Simulation summary

Q: What does VASP (HSE06 on PBE+U geometries) give for the Sr dopant in Al10Ga26N36?
A: The Et − Ev is 1.237 eV, the Eb (hole capture) is 0.266 eV, the log10 of the capture coefficient for holes is -8.23 cm³/s and the DLTS peak temp. is 571 K.

Task: estimate the VASP (PBE+U) result for the Li-O defect in GaN.
Answer: Et − Ev 0.8984 eV, DLTS peak temp. 369 K, photoluminescence energy 1.83 eV and radiative Cn 0.190 10⁻¹³ cm³/s

Task: estimate the HSE06 with charge correction, and PBE+U band edges corrected to HSE06 result for the Sr dopant in Al30Ga6N36.
Answer: Et − Ev 1.486 eV

Q: What does VASP (HSE06 on PBE+U geometries) give for the Ca dopant in Al17Ga19N36?
A: The Et − Ev is 1.019 eV, the Eb (hole capture) is 0.125 eV, the log10 of the capture coefficient for holes is -6.76 cm³/s and the DLTS peak temp. is 462 K.

Task: estimate the VASP (PBE+U) result for Na–O in 400 nm of Ga15In21N36, doped to 1e17 cm⁻³.
Answer: Et − Ev 0.8895 eV, base-10 logarithm of the SRH lifetime τ_SRH -9.04 s, open-circuit potential 0.925 V and log10(J_dark) -10.6 A/cm²

Task: estimate the VASP (HSE06 on PBE+U geometries) result for the Sr dopant in Al12Ga24N36.
Answer: Et − Ev 1.232 eV, DLTS peak temp. 650 K, photoluminescence energy 2.23 eV and radiative Cn 0.0844 10⁻¹³ cm³/s

Q: What does HSE06 with charge correction give for Be in 15 nm of Ga22In14N36?
A: The Et − Ev is 0.8397 eV.

Task: estimate the VASP (PBE+U) result for the Sr–O center in Ga18In18N36 (layer thickness 10 nm).
Answer: Et − Ev 0.3481 eV and log₁₀ IQE at 10 A/cm² 1.89 %

Task: estimate the VASP (HSE06 on PBE+U geometries) result for the Be dopant in Al10Ga20In6N36.
Answer: Et − Ev 0.6141 eV, log10 of the capture coefficient for holes -4.54 cm³/s, DLTS peak temp. 243 K and photoluminescence energy 1.41 eV

Task: estimate the VASP (PBE+U) result for the Be dopant in Al25Ga11N36.
Answer: Et − Ev 0.9894 eV, log10 of the capture coefficient for holes -4.99 cm³/s, photoluminescence energy 2.74 eV and radiative Cn 0.164 10⁻¹³ cm³/s

Task: estimate the HSE06 with charge correction, and PBE+U band edges corrected to HSE06 result for the Be dopant in AlN.
Answer: Et − Ev 1.002 eV

Task: estimate the VASP (PBE) result for the Ba-doped Ga19In17N36 layer with a thickness of 10 nm.
Answer: Et − Ev 0.6657 eV, base-10 logarithm of the SRH lifetime τ_SRH -3.82 s and log₁₀ IQE at 10 A/cm² 1.91 %

Task: estimate the VASP (PBE+U) result for the Li–S center in Ga17In19N36 (layer thickness 10 nm).
Answer: Et − Ev 0.8431 eV, energy barrier for electron capture 0.0389 eV and base-10 logarithm of the SRH lifetime τ_SRH -9.84 s

Task: estimate the HSE06 with charge correction, and PBE+U band edges corrected to HSE06 result for the Li-O defect in AlN.
Answer: Et − Ev 1.331 eV

Q: What does VASP (PBE+U) give for Sb in Ga30In6N36?
A: The Et − Ev is 0.7420 eV, the Eb (hole capture) is 0.289 eV, the DLTS peak temp. is 442 K and the radiative Cn is 1.31 10⁻¹³ cm³/s.

Q: What does VASP (PBE+U) give for the Sr dopant in GaN?
A: The Et − Ev is 0.9905 eV, the Eb (hole capture) is 0.154 eV, the log10 of the capture coefficient for holes is -7.11 cm³/s and the radiative Cn is 0.101 10⁻¹³ cm³/s.

Q: What does VASP (HSE06 on PBE+U geometries) give for the Ba-O defect in Ga35In1N36?
A: The Et − Ev is 0.8591 eV, the photoluminescence energy is 1.84 eV and the radiative Cn is 0.901 10⁻¹³ cm³/s.

Q: What does VASP (PBE) give for the Ba–P center in Ga19In17N36 (layer thickness 10 nm)?
A: The Et − Ev is 1.153 eV.

Task: estimate the HSE06 with charge correction, and PBE+U band edges corrected to HSE06 result for As in Al22Ga14N36.
Answer: Et − Ev 0.9409 eV

Q: What does VASP (HSE06 on PBE+U geometries) give for the Ca dopant in Al14Ga22N36?
A: The Et − Ev is 0.9727 eV, the Eb (hole capture) is 0.112 eV, the DLTS peak temp. is 438 K and the photoluminescence energy is 2.59 eV.

Q: What does VASP (PBE+U) give for the Ba-doped Ga25In11N36 layer with a thickness of 10 nm?
A: The Et − Ev is 0.9954 eV, the energy barrier for electron capture is 0.323 eV, the base-10 logarithm of the SRH lifetime τ_SRH is -6.06 s and the internal quantum efficiency η_int at J = 1000 A·cm⁻² is 52.5 %.

Task: estimate the VASP (PBE+U) result for the Ba–O center in Ga18In18N36 (layer thickness 10 nm).
Answer: Et − Ev 0.6068 eV and energy barrier for electron capture 0.234 eV

Q: What does VASP (PBE+U) give for P in Al8Ga28N36?
A: The Et − Ev is 0.1099 eV, the log10 of the capture coefficient for holes is -6.67 cm³/s, the DLTS peak temp. is 57.5 K and the photoluminescence energy is 3.43 eV.

Q: What does VASP (HSE06 on PBE+U geometries) give for the C-Si defect in Ga30In6N36?
A: The Et − Ev is 0.4932 eV, the Eb (hole capture) is 0.0130 eV, the photoluminescence energy is 1.74 eV and the radiative Cn is 1.89 10⁻¹³ cm³/s.